Simulation summary

InBiSe2 in P4/mmm, #123 by PBEsol -> V/N 26 Å3/atom
NiPtAgCuRu4 in Pmm2 by SOGGA -> average DOS within approximately ±0.2 eV of the Fermi level 1.523 states/eV per atom
In2ScAlO6 in C2/m by HSE06 -> calculated smallest direct gap 3.244 eV, orientationally averaged effective hole mass (harmonic average) 1.481 m₀
Hf3Ge2 in P4/mbm, #127, biaxially strained by -1.2% in the (001) plane by rSCAN -> average DOS within approximately ±0.2 eV of the Fermi level 0.593 states/eV per atom
MgVO3 in Cmcm, #63, -3% equibiaxial strain in (010), other strain components zero by HSE06 -> maximum local spin moment 0.706 Bohr magnetons, median optical transition energy 10.13 eV
Zr4CrCN4 in Imm2, #44 by MACE-MPA-0 (machine-learned potential) -> heat of formation -1.3 eV per atom
ordered Sn0.5Si0.125Ge0.375 in R3m, #160, uniaxial strain ε = -1.5% along [0001] by MACE-MPA-0 (machine-learned potential) -> elastic strain energy 1.346 meV per atom, uniaxial stress (+ tensile, − compressive) -1.012 GPa
MnTi2Se4 in C2/m, #12, spin spiral with a rotation angle of 120° by PBEsol -> magnetization M 0.0 μB per atom
Ni3Au4 in I4/mmm, #139, opposite spins on successive (100) layers by PBEsol -> ρ 16.17 g cm⁻³, average nearest-neighbor distance ⟨d_NN⟩ 2.548 Å
SmAu2Ge2 in I4/mmm, #139 by PBEsol+SOC -> magnetization M 1.1 μB per atom
In5AlP5Sb in Pmm2, #25 by PBEsol -> V/N 26 Å3/atom
Hf2IrAl5 in C2/m by r²SCAN -> heat of formation -0.4 eV per atom